rev-vdW-DF2//r2SCAN+rVV10 predicts that the etch step (*Ge)SiHCl2 → *GeH + SiCl2(g) (SiCl2 leaving) on Ge(111):H (1 H per top Ge) (1.25 nm² cell) (remark: r2SCAN+rVV10 missed its lab check on barriers) has a reaction barrier height of 1.92 eV and an overall energy barrier (largest increase from any state to a subsequent one, including desorption) of 1.92 eV. hybrid DFT (HSE06) gives the $\mathrm{Ta_{Hf}}$-$\mathrm{Y_{Zr}}$ complex in ordered Hf$_{0.5}$Zr$_{0.5}$O$_{2}$ (Pc, monoclinic) (polar orthorhombic phase, Hf and Zr in alternate (001) planes, charge +1, spin 1/2, about C1 symmetry, nucleus: Ta with 7 O at 1.92 to 2.26 Å, part of the defect, 4.84 Å from the atom with the most spin) (remark: transition-metal guests' couplings missed their lab check; a lower, rearranged state exists; the PAW potential made test molecules' isotropic parts too large; the isotropic part lacks core polarization; in a test radical the isotropic part was over 25% off the all-electron value) a principal ¹⁸¹Ta HFCC (lowest in magnitude) of 0.06 MHz, a tantalum-181 hyperfine A-tensor principal value of intermediate magnitude of 0.17 MHz and a ¹⁸¹Ta A-tensor principal component with the largest absolute value of 0.57 MHz.